DFT results

r2SCAN predicts that substitutional W on the Hf site complexed with substitutional N on the O site in ordered Hf₀.₅Zr₀.₅O₂ (Pc, no. 7) (polar orthorhombic phase, Hf and Zr in alternate (001) planes, charge +3, on the O site with 2 Hf at 2.04 to 2.13 Å and 1 Zr at 2.17 Å) (remark: such values missed their lab check) has an initial-state O 1s binding-energy shift from the perfect crystal (one atom 1.6 Å from the defect's centre) of 3.18 eV, an initial-state O 1s binding-energy shift from the perfect crystal (one atom 2.2 Å from the defect's centre, the 3rd highest in value of 3 sorts there) of 0.92 eV, an initial-state O 1s binding-energy shift from the perfect crystal (one atom 2.2 Å from the defect's centre, the 2nd highest in value of 3 sorts there) of 0.98 eV, an initial-state O 1s binding-energy shift from the perfect crystal (one atom 2.2 Å from the defect's centre, the highest in value of 3 sorts there) of 1.16 eV, an initial-state O 1s binding-energy shift from the perfect crystal (one atom 2.6 Å from the defect's centre) of 1.35 eV and an initial-state O 1s binding-energy shift from the perfect crystal (one atom 2.8 Å from the defect's centre) of 1.17 eV.
r2SCAN gives Hf on Y's site in cubic Y2O3 (Ia-3) (charge -1, on the Y site with 6 O at 2.25 to 2.33 Å) (remark: such values missed their lab check) an initial-state O 1s binding-energy shift from the perfect crystal (one atom 4.3 Å from the defect's centre) of -0.43 eV and an initial-state O 1s binding-energy shift from the perfect crystal (one atom 5.4 Å from the defect's centre) of -0.39 eV.
r2SCAN gives Si on Hf's site next to Sr on Hf's site in monoclinic HfO2 (P21/c) (charge -2) (remark: such values missed their lab check) an initial-state O 1s binding-energy shift from the perfect crystal (one atom 4.1 Å from the defect's centre) of -0.85 eV.
r2SCAN gives substitutional Ti on the Hf site complexed with substitutional P on the Si site in HfSiO₄ (I4₁/amd, no. 141) (charge +1) (remark: such values missed their lab check) an initial-state O 1s binding-energy shift from the perfect crystal (mean over 2 atoms 4.6 Å from the defect's centre) of 0.28 eV.